Calculated properties

Si: silicon with 3 Si and 1 H added, in charge state +1, structure bc4135
functional: PBEsol
energy referenced to the starting point: 1.28 eV